1. NbTa₅ (P3̄m1, no. 164), -1.5% uniaxial strain along [0001]: SevenNet-l3i5 (machine-learned potential) strain energy 0.423 meV atom⁻¹, uniaxial stress (tension positive) -0.498 GPa
2. AsInSeZn (R3m, no. 160), +4.5% biaxial strain in the (0001) plane: WC strain energy 33.32 meV atom⁻¹, ⟨σ∥⟩ (tension positive) 4.503 GPa
3. NbTe₄ (P4/mcc, no. 124), +1.5% uniaxial strain along [001]: TM strain energy 1.531 meV atom⁻¹, uniaxial stress (tension positive) 1.268 GPa
4. C3Si (Pmma), +4.5% biaxial strain in the (001) plane, other dimensions held: rSCAN strain energy 60.44 meV atom⁻¹, ⟨σ∥⟩ (tension positive) 25.89 GPa
5. Cu₉Pd₂Pt (P4/mmm, no. 123), -3% uniaxial strain along [100]: EAM (force field) strain energy 1.561 meV atom⁻¹, uniaxial stress (tension positive) -1.324 GPa
6. L12 Fe₃Ge, +2% uniaxial strain along [001], other dimensions held: r²SCAN (remark: doubtful) strain energy 2.484 meV atom⁻¹, uniaxial stress (tension positive) 4.273 GPa
7. scheelite-type LuO₄V, +0.75% shear strain between [001] and [100]: PET-OMat-S (machine-learned potential) strain energy 0.109 meV atom⁻¹, τ 0.408 GPa
8. Hf₂InP (P6₃/mmc, no. 194), +0.75% biaxial strain in the (0001) plane: PET-OMAD-S (machine-learned potential) strain energy 1.060 meV atom⁻¹, ⟨σ∥⟩ (tension positive) 1.093 GPa
9. Ag2CuAu9 (C2/m), +0.75% biaxial strain in the (100) plane: EAM (force field) strain energy 1.160 meV atom⁻¹, ⟨σ∥⟩ (tension positive) 1.485 GPa
10. Al₄As₅In₂Sb (P3m1, no. 156), -0.5% biaxial strain in the (0001) plane: MACE-MPA-0+D3(BJ) (machine-learned potential) strain energy 0.547 meV atom⁻¹, ⟨σ∥⟩ (tension positive) -0.694 GPa
11. β-BeO, +0.5% biaxial strain in the (001) plane: Tersoff (force field) strain energy 0.720 meV atom⁻¹, ⟨σ∥⟩ (tension positive) 2.723 GPa
12. LuF3 (Pm-3m), +2.4% uniaxial strain along [001], other dimensions held: r2SCAN+D4 strain energy 6.488 meV atom⁻¹, uniaxial stress (tension positive) 5.007 GPa
13. As₃Nb₂P₃Ta₃V (C2, no. 5), +3% uniaxial strain along [001]: PET-OMat-S (machine-learned potential) strain energy 12.44 meV atom⁻¹, uniaxial stress (tension positive) 7.754 GPa
14. Nb3Si5C8 (P3m1), +2.4% uniaxial strain along [1-100]: SevenNet-0 (machine-learned potential) strain energy 4.512 meV atom⁻¹, uniaxial stress (tension positive) 5.185 GPa
15. PuTl₃ (Pm3̄m, no. 221), +4.5% biaxial strain in the (111) plane: CHGNet 0.3.0 (machine-learned potential) strain energy 6.476 meV atom⁻¹, ⟨σ∥⟩ (tension positive) 0.810 GPa
16. NbCoCu4 (F-43m), +3% biaxial strain in the (001) plane, other dimensions held: HSEsol strain energy 28.00 meV atom⁻¹, ⟨σ∥⟩ (tension positive) 11.55 GPa
17. Ag₁₅Cl₃P₄S₁₆ (I4̄3d, no. 220), +1.5% biaxial strain in the (110) plane: r2SCAN+D3(BJ) (remark: doubtful: the cells may differ in a second way, such as a distortion that only some of them made, so their differences needn't come from the stated change) strain energy -1.267 meV atom⁻¹, ⟨σ∥⟩ (tension positive) 0.566 GPa
18. AsCaIZn (R3̄m, no. 166), +3.6% shear strain between [1-100] and [0001]: MACE-MPA-0+D3(BJ) (machine-learned potential) strain energy 0.935 meV atom⁻¹, τ 0.229 GPa
19. ScZrBi (I4/mmm), -1.5% biaxial strain in the (110) plane: MACE-MPA-0 (machine-learned potential) strain energy 5.871 meV atom⁻¹, ⟨σ∥⟩ (tension positive) -2.651 GPa
20. hexagonal GaInO₃ (P6₃/mmc, no. 194), +3.38% shear strain between [11-20] and [0001]: PET-OMAD-S (machine-learned potential) strain energy 3.698 meV atom⁻¹, τ 3.042 GPa
21. Co₂NiRu (Cm, no. 8), +3% biaxial strain in the (010) plane: PBEsol (remark: doubtful) strain energy 25.10 meV atom⁻¹
22. Au₂Ca₂Cu₃ (C2/m, no. 12), +2.4% uniaxial strain along [001]: SevenNet-0 (machine-learned potential) strain energy 1.878 meV atom⁻¹, uniaxial stress (tension positive) 1.295 GPa
23. MnFe3 (R-3m), +2.4% uniaxial strain along [0001], other dimensions held: PET-OMat-S (machine-learned potential) strain energy 5.789 meV atom⁻¹, uniaxial stress (tension positive) 6.467 GPa
24. CoGa₄Mn₃ (P4/mmm, no. 123), +2% biaxial strain in the (110) plane: PBEsol (remark: doubtful) strain energy 6.679 meV atom⁻¹
25. Ni3AgSb2Bi (Cm), -0.75% uniaxial strain along [001]: PET-MAD-S 1.6 (machine-learned potential) strain energy 0.329 meV atom⁻¹, uniaxial stress (tension positive) -0.757 GPa
26. Fe₅Ge (P3̄m1, no. 164), +1% biaxial strain in the (11-20) plane: PBEsol (remark: doubtful) strain energy 2.617 meV atom⁻¹
27. wurtzite CdS, +2% biaxial strain in the (10-10) plane: Stillinger-Weber (force field) strain energy 8.014 meV atom⁻¹, ⟨σ∥⟩ (tension positive) 2.522 GPa
28. IrNiPd₄ (Amm2, no. 38), +1.5% biaxial strain in the (001) plane, other dimensions held: MACE-MPA-0 (machine-learned potential) strain energy 7.482 meV atom⁻¹, ⟨σ∥⟩ (tension positive) 5.268 GPa
29. Ag₃K₂LiO₈V₂ (P4̄, no. 81), +1% biaxial strain in the (001) plane: PET-OMat-S+D3(BJ) (machine-learned potential) strain energy 0.475 meV atom⁻¹, ⟨σ∥⟩ (tension positive) 0.579 GPa
30. V7Ru (I4/mmm), -4.5% uniaxial strain along [001]: PET-OMat-S (machine-learned potential) strain energy 20.45 meV atom⁻¹, uniaxial stress (tension positive) -11.02 GPa
31. NbTa₈V₅ (Pm, no. 6), -2% uniaxial strain along [100]: MACE-MPA-0 (machine-learned potential) strain energy 2.185 meV atom⁻¹, uniaxial stress (tension positive) -2.109 GPa
32. Au₅HfZn₄ (P4/mmm, no. 123), -1% biaxial strain in the (001) plane: MACE-MPA-0 (machine-learned potential) strain energy 0.691 meV atom⁻¹, ⟨σ∥⟩ (tension positive) -0.646 GPa